First-principles data

Si(100)-2×1 slab with the dangling bond of every dimer atom saturated by one H, reaction Si-H* + Ti(C5Me5)(OMe)3 → Si-Ti(C5Me5)(OMe)2* + MeOH (ligand exchange on a hydrogen-ended surface), 1.18 nm² cell by HSE06-D3(BJ)//r2SCAN+rVV10 (remark: its k-points omit Γ, so the gap may be too wide; the saddle may be that of another motion) → calculated transition-state bandgap of the thin slab with surface states included 2.03 eV
niobium trialuminide [I4/mmm, tetragonal], Ga_Nb center, rich limits set by the pure elements or spontaneous vacancies, ignoring other compounds by RPBE on r2SCAN geometries (remark: not checked against measurements) → defect formation energy of dissolved Ga, Nb-rich chemical potentials, bulk Ga reference 3.23 eV, defect formation energy of dissolved Ga, Al-rich chemical potentials, bulk Ga reference 1.56 eV
Mg3CdTe4 [P-43m], W on Mg's site, an ordered alloy by DD-RSH-CAM → no-phonon line energy for hole trapping by the defect in charge state 0 1.75 eV, lattice relaxation energy for hole capture by the 0 charge state 0.32 eV, average vibrational quantum for hole capture by a center of charge 0 21 meV, lower limit on the Huang–Rhys factor for hole capture by a center of charge 0 15.4, classical NMP hole-capture barrier (initial charge state 0) 1.59 eV, Eem (radiative h⁺ capture, initial charge 0) 1.43 eV
clean TiN(100), Cl atom (in Cl4W; bonded to W, and to Ti of the surface; one of 4 alike) of the adsorbed product of the step WCl5 → WCl4* + Cl*, coverage 0.86 per nm² by r2SCAN ΔSCF on r2SCAN+rVV10 geometries (remark: its lab check passed, but had no case like this; may be in another magnetic state; the product may have lower forms) → Cl 2p3/2 binding energy (referenced to the Fermi level, calibrated to one measured line) 199.13 eV
an extra Ca atom in amorphous HfO2, Fermi level at mid-gap by r2SCAN+rVV10 on r2SCAN geometries (remark: not checked against measurements; a learned potential made the glass) → preferred charge state 2 e
HfZrO4 [Pc], W on Hf's site next to interstitial O, polar orthorhombic phase, Hf and Zr in alternate (001) planes, charge -2, spin 1, about C1 symmetry, nucleus: O with 1 W at 2.08 Å, 2 Zr at 2.13 to 2.30 Å and 1 Hf at 2.24 Å, 2.08 Å from the atom with the most spin by PBEsol on HSE06 geometries → isotropic hyperfine parameter a for ¹⁷O 0.01 MHz, anisotropic ¹⁷O hyperfine coupling constant b (A∥ = a + 2b) 2.57 MHz, ¹⁷O NQCC -2.69 MHz, integrated spin magnetization in the atom's Voronoi volume 0.069 electrons
PH3 adsorbed on bare α-Al2O3(1-102), coverage 0.82 per nm², intact by ωB97M-V//r2SCAN+rVV10 (remark: not checked against measurements) → adsorbate binding energy Eb (more negative = stronger binding) -0.87 eV
silver [Fm-3m, cubic], Na_Ag center by optB86b-vdW on r2SCAN geometries (remark: not checked against measurements) → heat of solution of Na from bulk sodium 0.05 eV
wurtzite ZnO [P63mc], Cr on Zn's site, charge +1, spin 3/2, about Cs symmetry, nucleus: O with 1 Cr at 1.91 Å and 3 Zn at 1.99 to 2.04 Å, 1.91 Å from the atom with the most spin, mean of 2 alike by DD-PBE0 on HSE06 geometries → isotropic hyperfine parameter a for ¹⁷O -8.93 MHz, anisotropic ¹⁷O hyperfine coupling constant b (A∥ = a + 2b) -2.51 MHz, ¹⁷O NQCC 1.16 MHz, integrated spin magnetization in the atom's Voronoi volume 0.053 electrons
ordered Ga0.25Al0.75P [P-43m, cubic], Gd_Ga center, an ordered alloy, in the growth that favours it most, with chemical potentials relative to the elements of -2.64 eV for Gd and 0 eV for Ga by r2SCAN with HSE06 band edges (remark: not converged with the cell's size; the guest's 4f shell is frozen; not checked against measurements) → formation energy in the 0 charge state with the Fermi level at the valence band maximum 2.31 eV, formation energy with the Fermi level at midgap 2.31 eV
gaseous MoO2Cl2(thf), name: dichlorodioxo(tetrahydrofuran)molybdenum by ωB97M-V//ωB97X-D3(BJ) (remark: not checked against measurements) → vertical ionisation energy (VIE) 10.75 eV, adiabatic ionisation energy (cation relaxes to weakly associated fragments) 9.38 eV, VEA 1.36 eV, adiabatic electron affinity (AEA) with the anion as a loose complex of fragments 2.54 eV, vertical detachment energy (VDE) of the anion as a loosely bound fragment complex 3.54 eV
gaseous Zr(tBu)(OMe)3, name: (tert-butyl)trimethoxozirconium by binary-encounter-Bethe (BEB) theory on Hartree-Fock orbitals with an ωB97M-V threshold (remark: not checked against measurements) → σ_ion (total, electron impact, 50 eV) 25.7 Å², σ_ion (total, electron impact, 70 eV) 27.7 Å², σ_ion (total, electron impact, 100 eV) 27.5 Å², σ_ion (total, electron impact, 200 eV) 22.3 Å², σ_ion (total, electron impact, 500 eV) 13.3 Å², σ_ion (total, electron impact, 1000 eV) 8.13 Å²
Ba/Nb co-substituted Pca2₁ ZrO2 (Ba on 6.25% of cation sites, Nb on 12.5% of cation sites), stress-free, one quasi-random Zr26Nb4Ba2O64 cell, single domain, axis 1 the long one and 3 along the polarization as counted from fluorite by r²SCAN (remark: not checked against measurements) → piezoelectric stress coefficient e33 -1.77 C m⁻², piezoelectric stress coefficient e31 -3.14 C m⁻², piezoelectric stress coefficient e32 -2.77 C m⁻², piezoelectric stress coefficient e15 -0.44 C m⁻², piezoelectric stress coefficient e24 0.60 C m⁻²
clean monoclinic ZrO2(-111) surface, C atom (in C2H5; bonded to 3 H and C) of the adsorbed product of the step ZnEt* → Zn* + Et* (earlier: ZnEt2 dissociates at its bond to Et), coverage 0.75 per nm² by r2SCAN ΔSCF on r2SCAN+rVV10 geometries (remark: its lab check passed, but had no case like this; the product may have lower forms) → C 1s binding energy (referenced to the vacuum level of the adsorbate-free surface, calibrated to one measured line) 289.36 eV
InGaZnO4 in the amorphous phase, Zn atom (neighbours O at 1.94 and 2.01 Å; H at 1.61 Å; nearest metal Ga at 2.76 Å; 1.61 Å from the defect) at an O vacancy with one H 2.2 Å away (charge -1; as H on metal; the missing O was bonded to 1 Ga and 2 Zn; the metals nearest to the vacant site are Zn at 1.6 Å, Ga at 1.7 Å, Zn at 1.7 Å, Zn at 2.7 Å and Zn at 3.3 Å) by r²SCAN (remark: such values missed their lab check; a learned potential made the glass; it may ionize in a larger cell; metals trap two of the electrons, and in HSE06 such forms are almost never as stable as charge +1) → zinc-67 quadrupolar coupling C_Q 23.2 MHz, asymmetry ηQ of the quadrupole coupling tensor 0.79
clean monoclinic HfO2(001) surface, Cl atom (bonded to Ti; one of 2 alike) of intact adsorbed TiCl4, coverage 0.95 per nm² by r2SCAN ΔSCF on r2SCAN+rVV10 geometries (remark: its lab check passed, but had no case like this; the surface is metastable, as it has a lower form; at best metastable, as a reacted form is lower) → Cl 2p3/2 binding energy (referenced to the vacuum level of the adsorbate-free surface, calibrated to one measured line) 204.45 eV